| Compound | Symmetry | Functional | Remark | Phonon-limited resistivity at 373 K (along a) [μΩ cm] | Phonon-limited resistivity at 373 K (along c) [μΩ cm] | Phonon-limited resistivity at 373 K (averaged over directions) [μΩ cm] |
|---|---|---|---|---|---|---|
| Hf2Si | I4/mcm | r2SCAN + SOC + Boltzmann transport | the same calculation in r2SCAN missed its lab check | 43.7 | 18.2 | 29.8 |